compound	case	method	remark	Ea for domain-wall motion past the defect (overall, easy direction) [eV]	maximum cumulative energy rise as the domain wall passes the defect, harder direction [eV]
Y on the Hf sublattice paired with a missing O atom at the 180° ferroelectric domain wall on (010) in polar orthorhombic (Pca2₁) Hf0.5Zr0.5O2	tetragonal pattern preserved, polar layers aligned, layered cation ordering along c, charge state +1, defect at (0, 0, 0) and (0.25, -0.25, 0.25) in the nonpolar parent cell, 3-fold coordinated O site, one defect per 53 Å² of wall area, wall motion with O remaining inside its cation tetrahedron	LDA on r2SCAN+rVV10 geometries	not checked against measurements; the wall slides freely from some places; a well on the path isn't counted; uncorrected for its images' field, which can attract the wall	0.638	0.780
Sr in place of Hf at the 180° domain wall on (010) in polar orthorhombic (Pca21) Hf0.5Zr0.5O2	with the tetragonal pattern kept and the polar layers in register, cations ordered in planes that alternate along c, charge -2, defect at (0, 0, 0) of the non-polar parent's cell, one defect per 53 Å² of wall, wall moving with oxygen staying in its cation tetrahedron	PBEsol on r2SCAN+rVV10 geometries	not checked against measurements; the wall slides freely from some places; uncorrected for its images' field, which can attract the wall	0.359	0.398